When CuFeRh2O5 (P-6m2) is calculated with r2SCAN+U, the density is 6.60 g/cm³ and the energy above competing phases is 36 meV/atom.
We ran r2SCAN+U on Mn4SiO10 (P42/mnm) and found that its shear modulus is 141 GPa and its Young's modulus is 358 GPa.